We ran phonons alone in PBEsol, at 300 K on RhHgCd (space group Pmmm) and found that its electronic mean free path ℓ at T = 300 K is 27.5 nm. We ran phonons alone in PBEsol, at 300 K on LiAg2 (space group I4/mmm) and found that its electronic mean free path ℓ at T = 300 K is 24.5 nm.